Simulation summary

## La–Gd co-doped polar o-phase ZrO2 (Pca2_1) with La on 6.25% and Gd on 6.25% of cation sites, compensated by vacancies on 3.12% of O sites, stress-free, one quasi-random Zr28La2Gd2O62 cell, single domain, axis 1 the long one and 3 along the polarization as counted from fluorite
r²SCAN+rVV10 results
remark: not checked against measurements; the polar phase is strongly distorted; uncertain, as one strain is very soft; functionals disagree widely
piezoelectric modulus d33: 3.0 pm/V